Simulation summary

HCHO* → CH$_{2}$* + O* on Rh(111) precovered with 9.9 CO/nm², in-plane cell area 1.01 nm² by rev-vdW-DF2 (remark: this method missed its lab check on clean surfaces' barriers) -> transition-state energy relative to the adsorbed reactant 1.50 eV, reverse activation barrier from the separately adsorbed products 1.13 eV, E$_{TS}$ − E(gas-phase reactant) 0.72 eV, change in transition-state energy from the clean surface, with both energies relative to the gas 0.75 eV
*HI → *H + *I on Mo(321), I precoverage 6.3 atoms/nm², in-plane cell area 1.11 nm² by rev-vdW-DF2 (remark: this method missed its lab check on clean surfaces' barriers; an adsorbed state may be short-lived) -> transition-state energy relative to the adsorbed reactant 0.07 eV
the reaction CH3CH(CH3)OH* → CH3C(CH3)OH* + H* on Ir(111) precovered with 2.5 Me-amd per nm², 1.61 nm² cell, Me-amd: N,N'-dimethylacetamidinate by rev-vdW-DF2 (remark: this method missed its lab check on clean surfaces' barriers) -> transition-state energy relative to the adsorbed reactant 0.99 eV